DFT results

crystal, system, theory, remark, "base-10 logarithm of the per-site net rate in s⁻¹ at 150 °C, assuming no competing reactions", "base-10 logarithm of the per-site net rate in s⁻¹ at 250 °C, assuming no competing reactions", "base-10 logarithm of the per-site net rate in s⁻¹ at 350 °C, assuming no competing reactions"
amorphous HfO2 bearing 6.7 fluorine atoms per square nanometer, "reaction Ru(tmm)(CO)3 → Ru(tmm)(CO)2* + CO (Ru(tmm)(CO)3 = tricarbonyl(trimethylenemethane)ruthenium) at a full inhibitor layer of aniline (bound by aniline → aniline*; 3.3 per nm²), supercell area 1.19 nm², p_gas = 10 Pa", transition-state theory on HSE06-D3(BJ)//r²SCAN+rVV10, "not checked against measurements; from a constrained structure, not a true saddle; one patch of a glass that a learned potential made; the slab has a lower form; with estimated vibrations", -25.3, -20.7, -17.5